Computed values

Task: estimate the DD-r2SCAN result for Ge on Si's site next to interstitial H in α-quartz SiO2 (P3221) (net spin 0 μB at charge +1 and 1 μB at charge 0) (remark: it has rearranged away from the named sites; one charge is never the lowest (negative U)).
Answer: transition level above valence band (+1/0) 6.72 eV and transition level below conduction band (+1/0) 3.86 eV

Task: estimate the HSE06-D3(BJ)//r2SCAN+rVV10 with a CCSD(T) cluster correction result for the reaction Ge2H5* + H* → GeH2* + GeH4(g) (elimination from an adsorbed fragment; the group's GeH3 leaves with the other site's H, and its Ge atom bonds to that site) at the two atoms of one dimer (Si-Ge2H5 and Si-H) on 2×1-reconstructed Si(001) with all other surface sites terminated by H (2.36 nm² surface cell) (remark: not checked against measurements; other bonds change too).
Answer: reaction energy (to the separated products) 1.74 eV, reaction energy (to the adsorbed products, before desorption) 1.44 eV and desorption energy of the gaseous product 0.30 eV

Task: estimate the GGA-PBEsol result for the band of the rock of CH3 bonded to three Ru (2 modes per cell) at the reacting site before the step Me* → CH2* + H* (earlier: Me is adsorbed alone) on pristine Ru(0001) (1.0 nm² supercell) (remark: such values missed their lab check in r2SCAN+rVV10).
Answer: harmonic wavenumber (intensity-weighted mean) 427 cm-1

Task: estimate the r2SCAN meta-GGA result for a Ga atom (with a share of the trapped electrons; neighbours O at 1.84, 1.90 and 2.18 Å; H at 1.84 Å; nearest metal Ga at 2.38 Å; 1.49 Å from the defect) at an O vacancy holding one H (charge -1; as H on metal; the missing O was bonded to 2 Ga and 1 Zn; nearest metals Ga at 1.5 Å, Ga at 1.7 Å, Zn at 2.3 Å, Ga at 3.2 Å and Ga at 3.3 Å) in amorphous multicomponent oxide with In, Ga and Zn cations in a mole ratio of 1:3:2 (remark: such values missed their lab check; a learned potential made the glass; metals trap two of the electrons, and in HSE06 such forms are almost never as stable as charge +1; the sign means little, as η is near 1).
Answer: quadrupole coupling C_Q of ⁷¹Ga -21.1 MHz and field-gradient asymmetry η 0.94

Q: What does a collision-limit estimate on r2SCAN-D4//PBE0-D3(BJ) give for the gas-phase reaction Cu(nacnac)(PF3) → Cu(nacnac) + PF3 (nacnac: N,N'-dimethyl-2,4-pentanediiminato) (remark: not checked against measurements)?
A: The log10 of an upper bound on the high-pressure rate constant in s⁻¹ (200 °C) is 1.5.

Q: What does r2SCAN meta-GGA give for a defect pair of a N-on-O substitution and a Mo-on-In substitution in bixbyite diindium trioxide (charge +1, C1 symmetry, local vibrational mode: the 2nd highest of 2, in a phonon gap) (remark: its lab check passed, but had no case like this; may lie within the host's longitudinal optical band)?
A: The isotope shift of the harmonic wavenumber (¹⁵N in place of ¹⁴N at the defect's N) is -1.3 cm-1.

Q: What does PBEsol + dilute-defect thermodynamics with r2SCAN vibrations give for a Si self-interstitial in dihafnium silicide (I4/mcm) (interstitial void site, not a split interstitial, lowest-energy configuration found) (remark: not checked against measurements)?
A: The log10 of the equilibrium concentration per lattice site at 400 °C (stoichiometric crystal) is -31.9, the log10 of the equilibrium concentration per lattice site at 400 °C (0.2 at.% excess Hf) is -45.7 and the log10 of the equilibrium concentration per lattice site at 400 °C (0.2 at.% excess Si) is -21.3.

Task: estimate the G₀W₀@r2SCAN + r2SCAN+rVV10 relaxation energies result for a Si-on-Zn substitution in ZnMgSe₂ (P4̄m2) (alloy with an ordered atomic arrangement) (remark: the host's gap may be too narrow; not converged with the cell's size; not checked against measurements).
Answer: transition level above valence band (+2/0) 2.20 eV

Task: estimate the RPBE on r2SCAN geometries result for vacancy-assisted Ir migration in zirconium disilicide (Cmcm) (on Si's site, paired with a Si vacancy, axes c < a < b) (remark: not checked against measurements).
Answer: solute-vacancy binding energy (positive if they attract) -0.22 eV

Task: estimate the PBEsol on HSE06 geometries result for a Ga-on-Ge substitution in argutite (germanium(IV) oxide) (charge 0, spin 1/2, about Cs symmetry, nucleus: Ge with 6 O at 1.83 to 1.97 Å, 1.97 Å from the atom with the most spin) (remark: the isotropic part lacks core polarization).
Answer: isotropic ⁷³Ge hyperfine coupling a 5.89 MHz and axial ⁷³Ge hyperfine coupling b (A∥ = a + 2b) 0.12 MHz

Task: estimate the r2SCAN meta-GGA result for interstitial oxygen near the interface between amorphous Al₂O₃ and the underlying amorphous InGaZnO₄ (1.5 Å into the amorphous InGaZnO4 from interface 2, bonded to 1 In + 2 O at charge +2, bonded to 1 Al + 1 Ga + 1 In + 1 Zn at charge -2) (remark: one site in one model; a metastable level in HSE06; the glass itself may hold the carrier; the same calculation in HSE06 missed its lab check).
Answer: transition level above valence band of amorphous InGaZnO4 (+1/0) 0.71 eV

Q: What does HSE06 hybrid DFT give for a Ge atom (bonded to 3 O at 1.75 to 1.77 Å and 1 Ge at 2.51 Å; 1.4 Å from the defect's centre; 2.9 Å into the amorphous GeO2 from the interface) at an O vacancy (charge 0; 1.5 Å into the amorphous GeO2 from the interface) in a stack of GeO₂ on (001)-oriented Ge (remark: one small model of the interface)?
A: The intrinsic-atomic-orbital (IAO) charge of Ge (ground state) is 1.29 e.